Calculated properties

bixbyite In2O3 (space group Ia-3), Mg on In's site, in its lowest form at each charge by r2SCAN (remark: not checked against measurements) → lowest principal elastic dipole moment at charge -1 and EF = Ev (positive sign: defect expands the lattice) -4.7 eV, intermediate principal value of the elastic dipole tensor (positive = expansive) for charge state -1, Fermi level at the VBM -4.7 eV, largest principal value of the elastic dipole tensor in charge state -1 with the Fermi level at the VBM (positive for lattice expansion) -4.1 eV
gas-phase reaction HfCpCl3 + SiH3OH → Hf(OSiH3)Cl3 + CpH, second reactant: a molecular model of a lone silanol, in its smallest model; surface modeled: silica by PBE0-D3(BJ)//ωB97X-D3(BJ) (remark: not checked against measurements) → enthalpic barrier at 298 K from infinitely separated reactants along the singlet reaction path 59.0 kJ mol⁻¹
HCOOH(a) → HCO(a) + OH(a) on chlorine-precovered rhodium (111) at 6.0 Cl nm⁻², 1.01 nm² of surface per periodic cell by rev-vdW-DF2 (remark: the barrier may be too high, as the path starts above the reactants' lowest state) → transition-state C–O bond length for the bond being broken 2.10 angstrom, imaginary frequency of the transition state (magnitude, rigid slab) 188 cm⁻¹, Q_ads^TS (Bader, net) -0.50 e, ZPE(TS) − ZPE(reactant state) -0.08 eV
ferroelectric LiTaO3 (space group R3c, rhombohedral), F_i center by DD-RSH-CAM → minimum F–Li interatomic distance in charge state -1 1.78 angstrom
H + SiHCl3 → HCl + SiHCl2 (abstraction, gas phase) by PW6B95-D3(BJ)//ωB97X-D3(BJ) → ΔrH(298 K) 27.9 kJ mol⁻¹
a-InGaZnO4 (low density, 5.24 g/cc), O atom (bonded to 2 Ga and 1 Zn; 2.81 Å from the defect) at an O vacancy (charge 0; the missing O was bonded to 1 Ga and 2 Zn; nearest metals Zn at 1.4 Å, Zn at 1.6 Å, Ga at 1.6 Å, Zn at 3.5 Å and Ga at 3.6 Å) by r2SCAN (remark: not checked against measurements; a learned potential made the glass; with the core hole its sign may differ) → O 1s BE shift (initial state only) vs. mean O BE of the defect-free film -0.49 eV, O 1s binding energy shift in the initial-state approximation, relative to the same atom without the defect 0.05 eV
alpha-BeO, H interstitial migration, path: the lowest for long-range travel within one plane, charge +1 by HSE06 (remark: a rival form or path lies close; not checked against measurements) → lowest principal component of the activation elastic dipole tensor, transition state minus the orientation average of the ground state (positive if the crystal expands) -5.3 eV, intermediate principal value of the saddle-point elastic dipole tensor relative to the orientation-averaged ground state (positive = expansive) -3.1 eV, maximum eigenvalue of the elastic dipole difference P_saddle − ⟨Pgs⟩, with ⟨ ⟩ the average over orientations (positive = expansive) 1.5 eV
amorphous HfO2 surface bearing 6.7 OH groups per nm², reaction Hf(NMe2)4 → HfC8H24N4(H)* (in which the surface's O-H bond parts, with what it took from the surface in brackets; Hf(NMe2)4 = tetrakis(dimethylamido)hafnium) at a full inhibitor layer of trimethoxy(propyl)silane (bound by Si(nPr)(OMe)3 + H* → SiC5H13O2* + CH4O; 2.5 per nm²), 1.19 nm² supercell, gas pressure 10 Pa by transition-state theory on rev-vdW-DF2//r2SCAN+rVV10 (remark: not checked against measurements; an unconfirmed saddle; one patch of a glass that a learned potential made; the product can fall back, so it assumes a further step that takes 1 s; with estimated vibrations) → log10(r_net / s⁻¹) per site at 150 °C, competing reactions neglected -25.3, log10(r_net / s⁻¹) per site at 250 °C, competing reactions neglected -24.4, log10(r_net / s⁻¹) per site at 350 °C, competing reactions neglected -23.8
LiNbO3 (space group R3c), LiNbO3-type structure, in shear on (01-12) along [01-1-1], other stresses relaxed by HSE06 on r2SCAN geometries (remark: the same calculation in r2SCAN missed its lab check; the functionals may not fail in the same way) → theoretical strength in shear τth (estimated at the strain of the r²SCAN stress peak) 9.49 GPa
HCOOH(a) → CHOH(a) + O(a) on the Mo(110) surface with a preadsorbed bromine density of 5.3 atoms/nm², 1.12 nm² of surface per periodic cell by harmonic transition-state theory on rev-vdW-DF2 (remark: this method missed its lab check on clean surfaces' barriers; the layer rearranges into a higher form than its reference, and a lower one may exist; an adsorbed state may be short-lived; the barrier may be too high, as the path starts above the reactants' lowest state) → log10 of the reverse rate constant in s⁻¹ at 300 °C, per site at unit coverages 1.2
aqueous half-reaction [Ir(NH3)(H2O)5]⁴⁺ + e⁻ ⇌ [Ir(NH3)(H2O)5]³⁺ by ωB97M-V/SMD//B3LYP-D4 with 12 explicit outer waters (remark: the method's mean absolute error on like measurements is 0.19 V) → standard reduction potential E° versus the standard hydrogen electrode 1.92 V
Zn-site-doped InGaZnO4 (R3m, Nb/(Nb + Zn) = 6.25 at.%, N_Nb = 7.7×10²⁰ cm⁻³), gallium and zinc occupying different crystal layers, neutral dopant superlattice, r2SCAN cell parameters of the undoped host, SOC excluded by TASK on r2SCAN geometries (remark: not checked against measurements; dopant states pin the Fermi level, so the carrier count is an estimate) → change in VBM energy due to doping, with the host atom cores as reference -0.086 eV, Bloch spectral weight of the VB edge 82 %, Nb share of the VB edge 0.2 %, Ev(minority spin) − Ev(majority spin) 0.003 eV, doping-induced conduction band edge shift (aligned at the host cores) -0.039 eV, fraction of spectral weight preserved at the conduction band edge 99 %
InP, Si_P center, charge state -1, free-carrier scattering neglected, defect concentration 1 × 10²⁰ cm⁻³, T = 300 K, RTA by r2SCAN + T-matrix and Boltzmann transport (remark: this method missed its lab check on dopants that give free carriers; the defect's scattering is probably a little low; the change in the bonds probably reaches beyond the atoms calculated) → frequency below which phonons contribute 50% of κL 1.4 THz, MFP at the 50% point of the phonon thermal conductivity accumulation function 560 nm
the gas-phase dissociative ionization e⁻ + ScCl3(AsH3) → ScCl3 + AsH3⁺ + 2 e⁻ by ωB97M-V//ωB97X-D3(BJ) (remark: not checked against measurements) → Eth (thermochemical, 0 K) 10.48 eV
thermal ALD of IrAl on Al/Ir-terminated IrAl(110) from Ir(acac)(CO)2, then Al(CH3)3, then H2, doses: 10 Pa for 2 s then 100 Pa for 10 s then 100 Pa for 10 s, with 5 s purges, acac: acetylacetonate by a mean-field microkinetic model on optB88-vdW//rev-vdW-DF2 (worse than guessing on published processes) (remark: this model missed its lab check; growth from the precursor alone may be false; the model has no sink for the precursor's carbon, so any that stays limits growth; growth, off the film's composition, with solid Al4C3 favoured; the co-reactant alone keeps depositing its own metal) → net Al growth per cycle at 400 °C 12 atoms/nm², net Ir growth per cycle at 400 °C 0.56 atoms/nm²
transition state for the gas-phase protolysis reaction SiH3N(CH3)2 + N2H4 → SiH3NHNH2 + HN(CH3)2, on the singlet potential energy surface by ωB97X-D3(BJ) → forming H–N bond length 1.25 angstrom, Mayer bond order between the bond-forming H and N atoms 0.50
IrSi (110) surface (space group Pnma, orthorhombic), outer planes as cut: Si/Ir2/Si/Si at depths of 0.0/0.5/1.0/1.4 Å, axes: 5.6 × 3.3 × 6.3 Å by rev-vdW-DF2 (remark: not checked against measurements) → surface energy γ 2.28 J/m^2
a-InGaZnO (In:Ga:Zn = 3:2:1), H atom (neighbours Zn at 1.77 Å (which has 5 O), In at 2.19 Å (4 O); nearest O at 2.54 and 2.70 Å) at an O vacancy holding one H (charge 0; as H on metal; the missing O was bonded to 1 In, 2 Ga and 1 Zn; nearest metals In at 1.8 Å, Ga at 2.0 Å, Zn at 2.2 Å, Ga at 2.5 Å and Ga at 3.5 Å) by HSE06 on r2SCAN geometries (remark: not checked against measurements; a learned potential made the glass; it may ionize in a larger cell; this form is never the stable one in HSE06) → ¹H a_iso 287 MHz, ¹H A-tensor principal value (smallest by absolute value) 283 MHz, intermediate-magnitude principal value of the ¹H hyperfine tensor 284 MHz, ¹H hyperfine coupling tensor principal component (largest in magnitude) 296 MHz
amorphous Al2O3 surface bearing 7.2 OH groups per nm², bis(cyclopentadienyl)dihydridomolybdenum adsorbed on a full inhibitor layer of bis(dimethylamino)dimethylsilane (bound by SiMe2(NMe2)2 + H* → SiC4H12N* + C2H7N; 1.8 per nm²), less one molecule per cell,, cell footprint 1.11 nm² by transition-state theory on rev-vdW-DF2//r2SCAN+rVV10 (remark: not checked against measurements; one patch of a glass that a learned potential made; the slab has a lower form; with estimated vibrations) → Arrhenius activation energy Ea,des for desorption of the intact molecule, T = 250 °C 0.91 eV, lg(k_des/s⁻¹), molecular desorption, T = 150 °C 6.2, lg(k_des/s⁻¹), molecular desorption, T = 250 °C 8.3, lg(k_des/s⁻¹), molecular desorption, T = 350 °C 9.6
NH2/OH/NH-terminated a-Si2N2O (1.7, 3.4 and 3.4 groups/nm², respectively), etch step (*NH)2(*O)Si(OH) + HF(g) → (*NH)2SiF(OH) + *OH (HF breaking the Si-O back bond, with a neighbouring group of the surface as the proton's relay), central Si with r(Si–O) = 1.62, 1.66 Å and r(Si–N) = 1.70, 1.73 Å before reaction, scissile bond 1.66 Å, A_cell = 1.18 nm² by r2SCAN+rVV10 (remark: one patch of a glass that a learned potential made; one site of one small amorphous model; the surface is metastable, as it has a lower form) → theoretical band gap of the thin slab before the reaction step, including surface states 4.44 eV
atomic Al adsorbed on the Al-terminated (101) surface of Al3Hf (Strukturbericht D0_22), most stable termination, unreconstructed by r2SCAN (remark: this method missed its lab check on pure metals' adatoms) → activation energy for migration along [010] 0.39 eV, activation energy for diffusion along [010] (formation + migration), stoichiometric crystal at 300 °C 1.23 eV, hopping barrier across [010] 0.51 eV, sum of formation and migration energies for diffusion across [010], stoichiometric composition at 300 °C 1.35 eV
hydroxylated monoclinic ZrO2(-111), with 4.5 bridging OH per nm², reaction C6H11O* + H* → C6H12O at a full inhibitor layer of 3-hexyne (bound by hexyne + H* → C6H11*; 3.0 per nm²), 1.33 nm² cell by transition-state theory on HSE06-D3(BJ)//r2SCAN+rVV10 (remark: r2SCAN+rVV10 missed its lab check on layers' densities and losses) → Arrhenius activation energy for the forward reaction (250 °C) 1.19 eV, log10[k₊ (s⁻¹)] for the forward reaction at 250 °C 1.9, lg(k_rev/s⁻¹), T = 250 °C 12.0, −kB d ln k_des/d(1/T) of the gaseous product at 250 °C 1.13 eV, log10 k_des (k_des in s⁻¹) for the gaseous product at 250 °C 7.6
a-Si3N4 slab terminated by NH2 (4.3 nm⁻²) and NH (4.3 nm⁻²), reaction N-H* + AlMe2(OiPr) → N-AlMe2* + iPrOH (AlMe2(OiPr) = isopropoxodimethylaluminium), 1.16 nm² supercell, gas pressure 10 Pa by transition-state theory on HSE06-D3(BJ)//r2SCAN+rVV10 (remark: r2SCAN+rVV10 missed its lab check on sticking probabilities; a lower path may exist; its edge-sharing tetrahedra may be unusually reactive; one patch of a glass that a learned potential made; the slab has a lower form) → log10(r_net / s⁻¹) per site at 150 °C, competing reactions neglected 3.7, log10(r_net / s⁻¹) per site at 250 °C, competing reactions neglected 4.3, log10(r_net / s⁻¹) per site at 350 °C, competing reactions neglected 4.3, log10(r_net / s⁻¹) per site at 450 °C, competing reactions neglected 4.3
lone Ru ad-atom directly on GaAs(110), with no layer in between by r2SCAN+rVV10 (remark: this method missed its lab check on barriers; it lies within the top layers, so is no ordinary adatom; functionals disagree on its spin) → lowest hopping diffusion barrier 0.895 eV, Ea for hopping along the second-fastest diffusion direction 1.925 eV
Al(CH3)2ClF(ads) → Al(CH3)2Cl(ads) + F(ads) on RhAl(110) with mixed Al/Rh termination by harmonic transition-state theory on RPBE//rev-vdW-DF2 (remark: only an estimate, as no saddle converged) → log10(k1/s⁻¹), forward step, T = 200 °C 0.7, log10(k1/s⁻¹), forward step, T = 300 °C 2.6, log10(k1/s⁻¹), forward step, T = 400 °C 4.0, log10 of the reverse rate constant in s⁻¹ at 300 °C, per site at unit coverages 6.4
aqueous cleavage of the Si-O bond of Si(CH2Cl)(OH)2-OSiH3 (a cluster model of a low-k film or a silane's monolayer) by OH⁻, 3 extra explicit H2O, [etchant] = 1 M, associative pathway by r2SCAN-D4/SMD//B3LYP-D4 (remark: this method missed its lab check) → Gibbs free energy of activation ΔG‡ at 25 °C for the greatest climb from the reactants or any previously reached minimum 55.1 kJ mol⁻¹, per-bond log10 TST rate (rate in s⁻¹) for 1 M etchant at T = 25 °C 3.1
Ga vacancy with added H near the interface of amorphous SiO2 on amorphous InGaZnO4 (model 2), a-InGaZnO4 side of interface 1, d = 2.4 Å by HSE06 (remark: one site in one model; the glass itself may hold the carrier; the defect moves or rebonds away from this site; includes a wider rearrangement of the stack; this method missed its lab check) → defect level (0/-2) above EV of a-InGaZnO4 1.91 eV
the reaction SiCl4* → SiCl3* + Cl* on Si-terminated tetragonal WSi2(112) by harmonic transition-state theory on rev-vdW-DF2 (remark: this method missed its lab check on barriers; the saddle is mainly another motion than the bond's breaking) → log10(k1/s⁻¹), forward step, T = 200 °C 7.7, log10(k1/s⁻¹), forward step, T = 300 °C 8.5, log10(k1/s⁻¹), forward step, T = 400 °C 9.1, log10 of the reverse rate constant in s⁻¹ at 300 °C, per site at unit coverages -4.9, base-10 logarithm of the reactive sticking coefficient at 300 °C -4.0
gaseous InEt(hmds), name: (bis(trimethylsilyl)amido)(ethyl)indium by ωB97X-D3(BJ) → charge on the In atom from Hirshfeld population analysis (HPA) 0.39 e, Hirshfeld fragment charge of C2H5 -0.11 e, Hirshfeld charge on the bis(trimethylsilyl)amido ligand -0.27 e, Hirshfeld spin density on In 0.62, spin population (Hirshfeld) of the ethyl fragment 0.25, Hirshfeld spin population on the bis(trimethylsilyl)amido ligand 0.13
the gas-phase dissociative electron attachment e⁻ + Hf(OMe)4(NHMe2) → Hf(OMe)3(NHMe2) + OCH3⁻ by r2SCAN-D4//ωB97X-D3(BJ) (remark: not checked against measurements) → Eth (thermochemical, 0 K) 3.51 eV
gas-phase ion-pair formation e⁻ + 1-C6H12 → CH2CHCH2CH2⁺ (rearranged) + C2H5⁻ + e⁻, parent molecule: 1-hexene by PBE0-D3(BJ)//ωB97X-D3(BJ) (remark: not checked against measurements) → Eth (thermochemical, 0 K) 10.62 eV
amorphous Ga2O3, O atom (bonded to 3 Ga; 3.71 Å from the defect) at interstitial H (charge +1; as a hydroxyl; nearest metals Ga at 2.4 Å, Ga at 2.5 Å, Ga at 2.6 Å, Ga at 2.6 Å and Ga at 2.7 Å) by r2SCAN (remark: such values missed their lab check; a learned potential made the glass) → ¹⁷O quadrupolar coupling constant C_Q 5.71 MHz, η (EFG) 0.57